Computed values

r2SCAN+rVV10 predicts that a C atom (in a molecule with no bond to the surface; bonded to H and 2 C; one of 5 alike) of intact adsorbed SiPh(OMe)3 on trimethylsilylated α-cristobalite SiO2(101) (2.4 OSiMe3/nm², 2.4 OH/nm²) (surface coverage 0.61 nm⁻²) (remark: one of several forms of this termination) has a r(C-H) of 1.08 Å, a d_C-C of 1.39 Å and a height along the surface normal, measured from the adsorbate-free slab's topmost heavy atom of 3.4 Å.